Computed values

hexagonal HfCu2 (space group P6/mmm) (+2.25% (0001) biaxial strain) was studied in r2SCAN+SOC, where its near-Fermi-level density of states (DOS, window half-width ≈ 0.2 eV) equals 0.496 states/eV per atom, its average Fermi velocity equals 4.514 10⁵ m/s and its average in-plane stress (tensile positive) equals 5.119 GPa. Within PET-OMAD-S (machine-learned potential), orthorhombic dicobalt nitride (space group Pnnm) (remark: without LO-TO splitting) is found to have a highest Γ-point phonon frequency of 649 cm⁻¹. tetragonal Na2MnSnSe4 (space group I-4) was studied in DFT (PBEsol), where its unit-cell parameter a equals 6.822 Å, its c equals 9.660 Å, its density ρ equals 3.956 g/cm³ and its mean nearest-neighbour distance equals 2.587 Å. Within r2SCAN+rVV10, TaNb2Mn (space group Immm) is found to have a V/N of 16.0 Å^3/atom. Ba2Cu2O3 (space group C2/m) was studied in r2SCAN meta-GGA, where its enthalpy of formation equals -1.84 eV/atom. Within HSE06 hybrid DFT, trigonal W2RhCuAl8 (space group P312) is found to have a near-Fermi-level density of states (DOS, window half-width ≈ 0.4 eV) of 0.394 states/eV per atom. Within PBEsol+DMFT, trigonal Fe3Al2Pb (space group P-3m1) is found to have a maximum PM-phase persistent d-shell moment of 0.545 μB, a max. d-shell μ_inst of 1.744 μB and a m*/m_band of 1.650. monoclinic Ni2AgAu (space group P2/m) was studied in SevenNet-0 (machine-learned potential), where its lowest ω_opt(Γ) (< 0 if imaginary) equals -58.60 cm⁻¹. tetragonal Ti2Ni2InBi (space group I-42d) was studied in r2SCAN meta-GGA, where its enthalpy of formation equals -0.38 eV/atom. Within revM11, isokite (CaMgPO4F) is found to have a calculated min. direct gap of 13.54 eV. Within SCAN+rVV10, monoclinic YInSc2Al2N6 (space group Cm) (remark: doubtful: it includes the strain energy of another functional's geometry) is found to have an alloy formation enthalpy from the C2/m parent compounds YScAlN3 and InScAlN3 of -0.520 meV/atom. Within SevenNet-0 (machine-learned potential), trigonal SnSi2 (space group P3m1) is found to have a V/N of 24.8 Å^3/atom.